First-principles data

crystal, functional, remark, barrier height from the separately adsorbed reactants [eV]
surface step H2O* + F* → HF* + OH* on the (110) face of molybdenum, optB88-vdW//rev-vdW-DF2, the same calculation in rev-vdW-DF2 missed its lab check, 0.51